Simulation summary

Formula, Space group, System, Method, Remark, Result
(001) V8Mo4Cr surface, C2/m, 9.1 Å thick film, HSE03, -, work function 3.8 eV
Li4MoO5, P-1, -, r2SCAN, -, lattice constant a 5.045 Å; lattice constant b 5.107 Å; lattice constant c 7.657 Å
ordered Hg0.2Zn0.3Cd0.5S0.4Se0.6, Cm, -, HSE06, doubtful: it includes the strain energy of another functional's geometry, energy of mixing from HgZn4S2Se3 and HgCd4S2Se3 in the R3m structure 8.539 meV/atom
Ti3WSi8, C222, "neutral Ti vacancy (site 1 of 2), 24-atom cell", HISS+SOC, -, density of states within about 0.4 eV of the Fermi level 0.219 states/eV per atom
Tl3AsSe3, R3m, -, PBEsol, -, formation energy -0.3 eV/atom
ordered Al1.25Ga0.75NP, P1, -, PBEsol, doubtful: it relaxed to a cell whose proportions differ from the given one's by over 8%, formation energy -0.6 eV/atom
(110) Hf2NiC surface, Cmcm, 6.5 Å thick film, MACE-MPA-0 (machine-learned potential), -, surface energy 2.3 J/m2
ZnSnSCl2, Cmcm, -, G0W0+BSE, -, binding energy of the lowest direct exciton 0.390 eV; refractive index at 589 nm with excitons 2.467